Computed values

Formula  Case  Method  Remark  Segregation energy from its most stable site in bulk Cu (negative if bound) [eV]
high-Σ asymmetric grain boundary in fcc Cu (Σ75, 52.2°, planes (3 $\bar{4}$ 0)/(2 $\bar{1}$1 10)) with interstitial F  site ranked 57 of 62 from the most stable by a learned potential, 1.04 solute atoms per nm²  r2SCAN  not checked against measurements; it moved off that site as it relaxed  -1.08